DFT results

Crystal & Space group & Functional & Remark & Highest optical phonon frequency at Γ [cm⁻¹] \\
\hline
ordered Cs$_{1.5}$Rb$_{0.5}$AuP & Pm & r²SCAN & without LO-TO splitting & 295 \\